Simulation summary

S on O's site in AlWO4 (C2/m) (site 4i at 0.39 0 0.22, in the growth that favours it most) was studied in r²SCAN with HSE06 band edges (remark: further charges may be stable), where its defect formation energy E^f for a mid-gap Fermi level equals 2.90 eV.
Within r²SCAN+rVV10 with HSE06 band edges, Te on Sb's site in K3Au3Sb2 (R-3m) (in the growth that favours it most) is found to have a defect formation energy E^f for a mid-gap Fermi level of 0.46 eV.
Within r²SCAN with HSE06 band edges, K on Ba's site in Ba2AlNbO6 (Fm-3m) (in the growth that favours it most) is found to have a defect formation energy E^f for a mid-gap Fermi level of 0.26 eV.
Within r²SCAN with HSE06 band edges, interstitial H in RbLuO2 (R-3m) (in the growth that favours it most) is found to have a defect formation energy E^f for a mid-gap Fermi level of 1.34 eV.
F on S's site in cubic ZnIn2S4 (Fd-3m) (in the growth that favours it most) was studied in r²SCAN with HSE06 band edges, where its defect formation energy E^f for a mid-gap Fermi level equals -0.08 eV.
Within r²SCAN with HSE06 band edges, substitutional Ce on the Li site (Ce_Li) in α-lithium orthoborate (site 4e at 0.01 0.23 0.48, in the growth that favours it most) (remark: further charges may be stable) is found to have a defect formation energy E^f for a mid-gap Fermi level of 2.23 eV.
Substitutional C on the Bi site (C_Bi) in BaMg2Bi2 (P-3m1) (in the growth that favours it most) was studied in r²SCAN+rVV10 with HSE06 band edges, where its defect formation energy E^f for a mid-gap Fermi level equals 2.53 eV.
Substitutional Al on the Mg site (Al_Mg) in α-magnesium arsenide (in the growth that favours it most) was studied in r²SCAN with HSE06 band edges, where its defect formation energy E^f for a mid-gap Fermi level equals 0.25 eV.
Within r²SCAN with HSE06 band edges, substitutional vanadium on the Mg site in SrMgSi (Pnma) (in the growth that favours it most) is found to have a defect formation energy E^f for a mid-gap Fermi level of 1.33 eV.
Within r²SCAN with HSE06 band edges, Sb vacancy in Ba2ScSbO6 (Fm-3m) (in the growth that favours it most) (remark: further charges may be stable) is found to have a defect formation energy E^f for a mid-gap Fermi level of 3.04 eV.
La on Ca's site in CaBi2O4 (C2/c) (site 8f at 0.05 0.1 0.42, in the growth that favours it most) was studied in r²SCAN with HSE06 band edges, where its defect formation energy E^f for a mid-gap Fermi level equals -0.38 eV.
Li on Mg's site in wolframite-type MgWO4 (P2/c) (in the growth that favours it most) was studied in r²SCAN with HSE06 band edges (remark: further charges may be stable), where its defect formation energy E^f for a mid-gap Fermi level equals 0.44 eV.
An O vacancy (V_O) in lanthanum aluminate (Cmcm) (site 8f at 0 0.31 0.09, in the growth that favours it most) was studied in r²SCAN with HSE06 band edges, where its defect formation energy E^f for a mid-gap Fermi level equals 0.22 eV.
Within r²SCAN with HSE06 band edges, C on N's site in Mg3WN4 (Pmn21) (site 4b at 0.23 0.68 0.6, in the growth that favours it most) is found to have a defect formation energy E^f for a mid-gap Fermi level of 1.79 eV.
Substitutional N on the O site (N_O) in double perovskite Sr2InNbO6 (P21/c) (site 4e at 0.19 0.21 0.46, in the growth that favours it most) was studied in r²SCAN with HSE06 band edges (remark: further charges may be stable), where its defect formation energy E^f for a mid-gap Fermi level equals 2.19 eV.
Within r²SCAN+rVV10 with HSE06 band edges, substitutional Pr on the Cd site (Pr_Cd) in Cu2CdGeTe2Se2 (Fmm2) (in the growth that favours it most) is found to have a defect formation energy E^f for a mid-gap Fermi level of 1.58 eV.
Within r²SCAN+rVV10 with HSE06 band edges, substitutional Se on the Cl site (Se_Cl) in C14H14Cl2N4Zn (P21) (site 2a at 0.39 0.02 0.13, in equilibrium with the phases into which the crystal would decompose) is found to have a defect formation energy E^f for a mid-gap Fermi level of 1.48 eV.
Substitutional Mg on the Ga site (Mg_Ga) in ZnGaAsS (R3m) (in the growth that favours it most) was studied in r²SCAN with HSE06 band edges, where its defect formation energy E^f for a mid-gap Fermi level equals 0.81 eV.
A H interstitial defect (H_i) in double perovskite Sr2NdTaO6 (in the growth that favours it most) was studied in r²SCAN with HSE06 band edges, where its defect formation energy E^f for a mid-gap Fermi level equals 0.68 eV.
Substitutional B on the N site (B_N) in aluminum nitride (in the growth that favours it most) was studied in r²SCAN with HSE06 band edges, where its defect formation energy E^f for a mid-gap Fermi level equals 4.26 eV.
A Ca interstitial (Ca_i) in Ca2Pt3O8 (R-3m) (in equilibrium with the phases into which the crystal would decompose) was studied in r²SCAN with HSE06 band edges (remark: further charges may be stable), where its defect formation energy E^f for a mid-gap Fermi level equals 4.19 eV.
Within r²SCAN with HSE06 band edges, a Se vacancy (V_Se) in bismuth oxyselenide (I4/mmm) (in the growth that favours it most) (remark: further charges may be stable) is found to have a defect formation energy E^f for a mid-gap Fermi level of -0.27 eV.
In on the Mg site (In_Mg) in Mg2In2Se5 (P-3m1) (in the growth that favours it most) was studied in r²SCAN+rVV10 with HSE06 band edges, where its defect formation energy E^f for a mid-gap Fermi level equals -0.56 eV.
Within r²SCAN+rVV10 with HSE06 band edges, substitutional Eu on the Cd site (Eu_Cd) in ordered Mg0.5Cd0.5Se (P-4m2) (in the growth that favours it most) is found to have a defect formation energy E^f for a mid-gap Fermi level of 1.17 eV.